1. SiCl$_3$OH adsorbate on the silicon-terminated (112) face of tetragonal-phase MoSi$_2$: r²SCAN+rVV10//rev-vdW-DF2 (remark: the same calculation in rev-vdW-DF2 missed its lab check on binding energies) ΔG$_{ads}$ (harmonic approximation, 200 °C, 10 Pa) 0.69 eV, ΔG$_{ads}$ (harmonic approximation, 300 °C, 10 Pa) 0.95 eV, ΔG$_{ads}$ (harmonic approximation, 400 °C, 10 Pa) 1.20 eV
2. SiCl4 adsorbed on Si-terminated CoSi2(111): optB88-vdW//rev-vdW-DF2 (remark: the same calculation in rev-vdW-DF2 missed its lab check on binding energies) ΔG$_{ads}$ (harmonic approximation, 200 °C, 10 Pa) 0.66 eV, ΔG$_{ads}$ (harmonic approximation, 300 °C, 10 Pa) 0.89 eV, ΔG$_{ads}$ (harmonic approximation, 400 °C, 10 Pa) 1.12 eV
3. PH$_3$/Rh(211): r²SCAN+rVV10//rev-vdW-DF2 (remark: the same calculation in rev-vdW-DF2 missed its lab check on binding energies; the slab's lower magnetic state isn't used) ΔG$_{ads}$ (harmonic approximation, 200 °C, 10 Pa) -0.80 eV, ΔG$_{ads}$ (harmonic approximation, 300 °C, 10 Pa) -0.58 eV, ΔG$_{ads}$ (harmonic approximation, 400 °C, 10 Pa) -0.36 eV
4. HCHO on Al-terminated θ-CuAl$_2$(001): rev-vdW-DF2 (remark: this method missed its lab check on binding energies) ΔG$_{ads}$ (harmonic approximation, 200 °C, 10 Pa) -1.20 eV, ΔG$_{ads}$ (harmonic approximation, 300 °C, 10 Pa) -0.93 eV, ΔG$_{ads}$ (harmonic approximation, 400 °C, 10 Pa) -0.67 eV
5. adsorbed BH$_2$OCH(CH$_2$N(CH$_3$)$_2$)(CH$_3$) on the (111) surface of nickel: optB88-vdW//rev-vdW-DF2 (remark: the same calculation in rev-vdW-DF2 missed its lab check on binding energies) ΔG$_{ads}$ (harmonic approximation, 200 °C, 10 Pa) -0.44 eV, ΔG$_{ads}$ (harmonic approximation, 300 °C, 10 Pa) -0.16 eV, ΔG$_{ads}$ (harmonic approximation, 400 °C, 10 Pa) 0.12 eV
6. CH$_2$NH on the Si-terminated IrSi(011) surface (axes b < a < c): RPBE//rev-vdW-DF2 (remark: the same calculation in rev-vdW-DF2 missed its lab check on binding energies) ΔG$_{ads}$ (harmonic approximation, 200 °C, 10 Pa) 0.42 eV, ΔG$_{ads}$ (harmonic approximation, 300 °C, 10 Pa) 0.70 eV, ΔG$_{ads}$ (harmonic approximation, 400 °C, 10 Pa) 0.97 eV
7. AlH$_3$(N(CH$_3$)$_3$) adsorbed on the Cu (111) facet: RPBE//rev-vdW-DF2 (remark: the same calculation in rev-vdW-DF2 missed its lab check on binding energies) ΔG$_{ads}$ (harmonic approximation, 200 °C, 10 Pa) 0.73 eV, ΔG$_{ads}$ (harmonic approximation, 300 °C, 10 Pa) 0.99 eV, ΔG$_{ads}$ (harmonic approximation, 400 °C, 10 Pa) 1.24 eV
8. SiH$_3$F/Mo(321): r²SCAN+rVV10//rev-vdW-DF2 (remark: the same calculation in rev-vdW-DF2 missed its lab check on binding energies; some starts fell apart, so it may be short-lived) ΔG$_{ads}$ (harmonic approximation, 200 °C, 10 Pa) -1.50 eV, ΔG$_{ads}$ (harmonic approximation, 300 °C, 10 Pa) -1.25 eV, ΔG$_{ads}$ (harmonic approximation, 400 °C, 10 Pa) -1.00 eV
9. CH$_2$NH adspecies on the Al termination of Al$_3$Ti(110): RPBE//rev-vdW-DF2 (remark: the same calculation in rev-vdW-DF2 missed its lab check on binding energies) ΔG$_{ads}$ (harmonic approximation, 200 °C, 10 Pa) 0.53 eV, ΔG$_{ads}$ (harmonic approximation, 300 °C, 10 Pa) 0.80 eV, ΔG$_{ads}$ (harmonic approximation, 400 °C, 10 Pa) 1.07 eV
10. adsorbed NO on β-phase Mo$_2$N(001) with a mixed Mo–N termination: r²SCAN+rVV10//rev-vdW-DF2 (remark: the same calculation in rev-vdW-DF2 missed its lab check on binding energies) ΔG$_{ads}$ (harmonic approximation, 200 °C, 10 Pa) -2.57 eV, ΔG$_{ads}$ (harmonic approximation, 300 °C, 10 Pa) -2.30 eV, ΔG$_{ads}$ (harmonic approximation, 400 °C, 10 Pa) -2.04 eV
11. CH$_3$C(CH$_2$)NH$_2$/Co(0001): optB88-vdW//rev-vdW-DF2 (remark: the same calculation in rev-vdW-DF2 missed its lab check on binding energies) ΔG$_{ads}$ (harmonic approximation, 200 °C, 10 Pa) -0.04 eV, ΔG$_{ads}$ (harmonic approximation, 300 °C, 10 Pa) 0.25 eV, ΔG$_{ads}$ (harmonic approximation, 400 °C, 10 Pa) 0.54 eV
12. SiH$_3$Cl adsorbate on a Ni/Si-terminated NiSi(010) slab (bulk axes b < a < c): rev-vdW-DF2 (remark: this method missed its lab check on binding energies; some starts fell apart, so it may be short-lived) ΔG$_{ads}$ (harmonic approximation, 200 °C, 10 Pa) 0.26 eV, ΔG$_{ads}$ (harmonic approximation, 300 °C, 10 Pa) 0.51 eV, ΔG$_{ads}$ (harmonic approximation, 400 °C, 10 Pa) 0.75 eV
13. TiCl$_4$ on N/Ti-terminated TiN(100): optB88-vdW//rev-vdW-DF2 (remark: the same calculation in rev-vdW-DF2 missed its lab check on binding energies) ΔG$_{ads}$ (harmonic approximation, 200 °C, 10 Pa) -2.57 eV, ΔG$_{ads}$ (harmonic approximation, 300 °C, 10 Pa) -2.29 eV, ΔG$_{ads}$ (harmonic approximation, 400 °C, 10 Pa) -2.01 eV
14. CH3CN adsorbed on Al/Co-terminated CoAl(110): rev-vdW-DF2 (remark: this method missed its lab check on binding energies) ΔG$_{ads}$ (harmonic approximation, 200 °C, 10 Pa) -0.88 eV, ΔG$_{ads}$ (harmonic approximation, 300 °C, 10 Pa) -0.62 eV, ΔG$_{ads}$ (harmonic approximation, 400 °C, 10 Pa) -0.36 eV
15. C$_2$H$_2$/Ru(0001): RPBE//rev-vdW-DF2 (remark: the same calculation in rev-vdW-DF2 missed its lab check on binding energies) ΔG$_{ads}$ (harmonic approximation, 200 °C, 10 Pa) -1.21 eV, ΔG$_{ads}$ (harmonic approximation, 300 °C, 10 Pa) -0.95 eV, ΔG$_{ads}$ (harmonic approximation, 400 °C, 10 Pa) -0.70 eV
16. adsorbed SiH$_2$I$_2$ on the Si-terminated (011) surface of MnP-type RhSi (axis convention b < a < c): rev-vdW-DF2 (remark: this method missed its lab check on binding energies; some starts fell apart, so it may be short-lived) ΔG$_{ads}$ (harmonic approximation, 200 °C, 10 Pa) 0.50 eV, ΔG$_{ads}$ (harmonic approximation, 300 °C, 10 Pa) 0.76 eV, ΔG$_{ads}$ (harmonic approximation, 400 °C, 10 Pa) 1.02 eV